r²SCAN+D4 gives the (010) Ga2AlB2P5 surface (Cm) (d_slab = 5.3 Å) an electron affinity χ of 5.30 eV.